DFT results

1. [Ce(OH)(H₂O)₇]²⁺(aq), dodecahedral, doublet: B3LYP-D4/C-PCM with no outer waters Ce–OH bond length 2.184 angstrom, d_min(Ce–OH2) 2.591 angstrom, maximum Ce–O distance to coordinated water 2.712 angstrom
2. aqueous species Ce(OH)(H₂O)₇³⁺, dodecahedral geometry, singlet state: B3LYP-D4/C-PCM with no outer waters Ce–OH bond length 2.041 angstrom, d_min(Ce–OH2) 2.462 angstrom, maximum Ce–O distance to coordinated water 2.520 angstrom